DFT results

We ran DFT-HSE06 on the nitrogen–nitrogen complex (Nᵢ–Nᵢ) in monoclinic HfO₂ (space group P2₁/c) (charge +1, spin 1/2, about C1 symmetry, nucleus: Hf with 7 O at 2.08 to 2.30 Å and 1 N at 2.39 Å, 3.27 Å from the atom with the most spin) (remark: this charge is never the stable one; the isotropic part lacks core polarization) and found that its ¹⁷⁷Hf principal hyperfine coupling constant (smallest in magnitude) is -3.23 MHz, its ¹⁷⁷Hf HFC principal value A_ii (second largest in magnitude) is -7.44 MHz and its ¹⁷⁷Hf HFC principal value A_ii (greatest in magnitude) is -7.71 MHz.